When Nb$_4$PbGaC$_2$ [P$\bar{6}$m2, #187] is calculated with GGA-PBEsol, the R at 589 nm is 48.65 %, the index of refraction at 589 nm is 3.438, the extinction coefficient k at 589 nm is 2.662, the index of refraction at 193 nm is 1.755 and the extinction coefficient k at 193 nm is 2.447.

We ran GGA-PBEsol on Ti$_3$Ir$_2$PdGaAl$_2$ [Amm2, #38] and found that its R at 589 nm is 55.83 %, its index of refraction at 589 nm is 3.573, its extinction coefficient k at 589 nm is 3.383, its index of refraction at 193 nm is 1.281 and its extinction coefficient k at 193 nm is 2.111.

We ran GGA-PBEsol on La$_2$Ag$_3$AlSn$_4$ [P$\bar{4}$m2, #115] and found that its R at 589 nm is 57.07 %, its index of refraction at 589 nm is 3.218, its extinction coefficient k at 589 nm is 3.491, its index of refraction at 193 nm is 1.026 and its extinction coefficient k at 193 nm is 2.003.

We ran GGA-PBEsol on NdRh6Ge4 [P-6m2] (at a pressure of 8 GPa) and found that its R at 589 nm is 52.77 %, its index of refraction at 589 nm is 3.448, its extinction coefficient k at 589 nm is 3.068, its index of refraction at 193 nm is 1.892 and its extinction coefficient k at 193 nm is 2.027.

When Y$_2$Zn$_{17}$ [R$\bar{3}$m, #166] is calculated with r2SCAN meta-GGA, the R at 589 nm is 59.03 %, the index of refraction at 589 nm is 3.998, the extinction coefficient k at 589 nm is 3.749, the index of refraction at 193 nm is 0.488 and the extinction coefficient k at 193 nm is 2.181.

When Ca$_2$IrO$_4$ [I4/mmm, #139] is calculated with GGA-PBEsol, the R at 589 nm is 12.33 %, the index of refraction at 589 nm is 2.054, the extinction coefficient k at 589 nm is 0.210, the index of refraction at 193 nm is 2.942 and the extinction coefficient k at 193 nm is 1.617.

When W$_2$MoS$_2$Se$_2$Te$_2$ [P3m1, #156] is calculated with rev-vdW-DF2, the R at 589 nm is 40.42 %, the index of refraction at 589 nm is 4.284, the extinction coefficient k at 589 nm is 0.917, the index of refraction at 193 nm is 1.752 and the extinction coefficient k at 193 nm is 2.060.

We ran r2SCAN meta-GGA on Ta$_3$Fe$_5$ [R32, #155] and found that its R at 589 nm is 58.26 %, its index of refraction at 589 nm is 3.939, its extinction coefficient k at 589 nm is 3.655, its index of refraction at 193 nm is 1.330 and its extinction coefficient k at 193 nm is 2.616.

We ran GGA-PBEsol on ZrGa2-type TiAl$_2$ and found that its R at 589 nm is 56.05 %, its index of refraction at 589 nm is 3.099, its extinction coefficient k at 589 nm is 3.377, its index of refraction at 193 nm is 1.170 and its extinction coefficient k at 193 nm is 3.165.

When CaW2O6 [P-31m] is calculated with vdW-DF2 (remark: doubtful: it relaxed to a cell whose proportions differ from the given one's by over 8%), the R at 589 nm is 11.43 %, the index of refraction at 589 nm is 2.021, the extinction coefficient k at 589 nm is 0.003, the index of refraction at 193 nm is 1.695 and the extinction coefficient k at 193 nm is 0.499.

When CO$_2$ [Cmce, #64] is calculated with M06-HF, the R at 589 nm is 2.284 %, the index of refraction at 589 nm is 1.356, the extinction coefficient k at 589 nm is 0.000, the index of refraction at 193 nm is 1.387 and the extinction coefficient k at 193 nm is 0.000. Experiment gives CO2 (solid, Pa-3) a refractive index of 1.41 (at 589 nm).

When InTe [Fm-3m] (+2% uniaxial strain along [110]) is calculated with GGA-PBEsol, the R at 589 nm is 55.51 %, the index of refraction at 589 nm is 4.732, the extinction coefficient k at 589 nm is 3.112, the index of refraction at 193 nm is 1.189 and the extinction coefficient k at 193 nm is 2.207.